DFT results

crystal & symmetry & system & theory & remark & result & measured \\
\hline
Heusler MnCo₂Sn & - & +1% equibiaxial strain in (111) & hybrid DFT (HSE06) & - & DOS near E_F (about ±0.2 eV) 0.596 states/eV per atom; DOS spin polarization near E_F -53.72 %; maximum atom-resolved spin moment 3.826 μ_B & unstrained MnCo2Sn (L2_1, Fm-3m): ordered moment = 4 μB (for Mn) \\
In₃CuO & P4/mbm, #127 & constrained to the Sc₃CuO lattice & r2SCAN+D3(BJ) & - & DOS near E_F (about ±0.2 eV) 0.294 states/eV per atom & - \\
Hf₂Ti₂IrCu & P4/mmm, #123 & - & DFT (LDA) & - & DOS near E_F (about ±0.2 eV) 0.475 states/eV per atom & - \\
TaPtS₂Se₂ & P2/m, #10 & P = 4 GPa & HSE06+D3(BJ) & - & DOS near E_F (about ±0.2 eV) 0.362 states/eV per atom & - \\
CuAgIrBr6 & R3 & +2.4% biaxial strain in the (0001) plane, other dimensions held & DFT (LDA) & - & DOS near E_F (about ±0.2 eV) 1.057 states/eV per atom & - \\
Ti₂RuNi₂Al₅ & P4/mmm, #123 & - & hybrid DFT (HSE06) & - & DOS near E_F (about ±0.2 eV) 0.401 states/eV per atom & - \\
Yb₄SiSe₃ & I4/mmm, #139 & - & hybrid DFT (HSE06) & - & DOS near E_F (about ±0.2 eV) 0.645 states/eV per atom & - \\
Co₄Pd & R3̄m, #166 & nonmagnetic calculation & DFT (r2SCAN) & - & DOS near E_F (about ±0.2 eV) 2.160 states/eV per atom & - \\
Co₃Si & Cmcm, #63 & - & DFT (PBEsol) & - & DOS near E_F (about ±0.2 eV) 0.580 states/eV per atom; DOS spin polarization near E_F -24.10 %; maximum atom-resolved spin moment 1.656 μ_B; energy difference ΔE with respect to the P63/mmc phase -66.00 meV per atom & - \\
La2Pd4Al3Si & P-4m2 & - & DFT (PBEsol) & doubtful & DOS near E_F (about ±0.2 eV) 0.651 states/eV per atom & - \\
Nb₂RhCu₃Al₂ & P3m1, #156 & - & optPBE-vdW & - & DOS near E_F (about ±0.2 eV) 0.469 states/eV per atom & - \\
LaC₂ & Fm3̄m, #225 & - & DFT (PBEsol) & - & DOS near E_F (about ±0.2 eV) 0.885 states/eV per atom; mean carrier speed at the Fermi energy 5.129 10⁵ m/s & - \\
B2 VRu & - & +1.2% uniaxial deformation along [111] & hybrid DFT (HSE06) & - & DOS near E_F (about ±0.2 eV) 1.192 states/eV per atom; mean carrier speed at the Fermi energy 3.993 10⁵ m/s; strain energy 0.330 meV per atom; uniaxial stress (tension positive) 1.776 GPa & - \\
NbMoW₅ & Cm, #8 & +1.5% equibiaxial strain in (001) & DFT (PBEsol) & doubtful: it relaxed to a cell whose proportions differ from the given one's by over 8% & DOS near E_F (about ±0.2 eV) 0.421 states/eV per atom; strain energy 10.13 meV per atom; direction-averaged in-plane stress σ_ip (positive for tension) 7.095 GPa & - \\
Ru₇Ga₃ & C2/m, #12 & - & DFT (PBEsol) & - & DOS near E_F (about ±0.2 eV) 0.812 states/eV per atom; polycrystalline shear modulus in the Voigt-Reuss-Hill approximation 79.21 GPa; Young's modulus (Voigt–Reuss–Hill average) 215.6 GPa; ν (Hill average) 0.361; polycrystalline longitudinal elastic wave velocity v_l 5.697 km s⁻¹; isotropic aggregate V_S 2.658 km s⁻¹ & - \\
LaAg6Si2 & P4/mmm & - & SCAN+rVV10 & - & DOS near E_F (about ±0.2 eV) 0.381 states/eV per atom & - \\
bcc Pb & - & - & DFT (PBEsol) & - & DOS near E_F (about ±0.2 eV) 0.572 states/eV per atom; mean carrier speed at the Fermi energy 13.44 10⁵ m/s & - \\
Lu5CSe4 & I4 & on the lattice of La5CSe4 & hybrid DFT (HSE06) & - & DOS near E_F (about ±0.2 eV) 0.509 states/eV per atom & - \\
Fe₃Ni & P4/mmm, #123 & - & DFT (r2SCAN) & doubtful: two programs disagree under PBEsol & DOS near E_F (about ±0.2 eV) 0.653 states/eV per atom & - \\
Ta₃VRh₂ & Fmm2, #42 & - & HISS & - & DOS near E_F (about ±0.2 eV) 0.453 states/eV per atom & - \\
Ta₃WB₃ & R3m, #160 & - & DFT (r2SCAN) & - & DOS near E_F (about ±0.2 eV) 0.397 states/eV per atom & - \\
Cs₂KVCl₆ & Fm3̄m, #225 & - & TM & doubtful: the average over energy may be far from the value at the Fermi level itself, and can even change the other way & DOS near E_F (about ±0.2 eV) 0.777 states/eV per atom & - \\
IrCoAl₂ & P4/mmm, #123 & +3% biaxial (001) strain at constant perpendicular cell length & DFT (PBEsol) & - & DOS near E_F (about ±0.2 eV) 0.317 states/eV per atom; mean carrier speed at the Fermi energy 4.060 10⁵ m/s; DOS spin polarization near E_F 21.33 %; maximum atom-resolved spin moment 0.350 μ_B; strain energy 31.87 meV per atom; direction-averaged in-plane stress σ_ip (positive for tension) 12.97 GPa & - \\
MnOBr & Pmmn, #59 & - & hybrid DFT (HSE06) & - & DOS near E_F (about ±0.2 eV) 0.159 states/eV per atom; DOS spin polarization near E_F 100 %; maximum atom-resolved spin moment 3.627 μ_B & - \\
Zr5Ni2Pt & P-4m2 & - & DFT (PBEsol) & - & DOS near E_F (about ±0.2 eV) 0.851 states/eV per atom & - \\
CaRhCoP₂ & I4̄m2, #119 & P = 16 GPa & r2SCAN-L & - & DOS near E_F (about ±0.2 eV) 0.482 states/eV per atom; DOS spin polarization near E_F 21.30 %; maximum atom-resolved spin moment 0.536 μ_B & - \\
Ni3Sn4 & C2/m & -3.6% uniaxial strain along [100], other dimensions held & DFT (LDA) & doubtful: the average over energy may be far from the value at the Fermi level itself, and can even change the other way & DOS near E_F (about ±0.2 eV) 0.403 states/eV per atom & - \\
HfTiNbGa & P4mm, #99 & constrained to the HfTiNbSn lattice & DFT (r2SCAN) & - & DOS near E_F (about ±0.2 eV) 1.083 states/eV per atom; mean carrier speed at the Fermi energy 3.219 10⁵ m/s; polycrystalline shear modulus in the Voigt-Reuss-Hill approximation 35.10 GPa; Young's modulus (Voigt–Reuss–Hill average) 92.85 GPa; elastic stiffness coefficient c11 109.6 GPa; elastic stiffness coefficient c12 78.80 GPa & - \\
CuGe₄Se₃Te₂ & I4mm, #107 & P = 3 GPa & DFT (PBEsol) & - & DOS near E_F (about ±0.2 eV) 0.356 states/eV per atom & - \\
Ti₄InGeN₂ & P6̄m2, #187 & - & v2-sregTM & - & DOS near E_F (about ±0.2 eV) 0.543 states/eV per atom & - \\
LaAuCu2 & R3m & - & optB88-vdW & - & DOS near E_F (about ±0.2 eV) 0.625 states/eV per atom; mean carrier speed at the Fermi energy 4.352 10⁵ m/s & - \\
FePt & Pm3̄m, #221 & - & DFT (PBEsol) & not the ground state & DOS near E_F (about ±0.2 eV) 1.397 states/eV per atom; mean carrier speed at the Fermi energy 3.157 10⁵ m/s; DOS spin polarization near E_F -81.83 %; maximum atom-resolved spin moment 2.969 μ_B; energy difference ΔE with respect to the P4/mmm phase 195.7 meV per atom & FePt (chemically ordered): ordered moment = 2.8 μB (for Fe, neutron diffraction) \\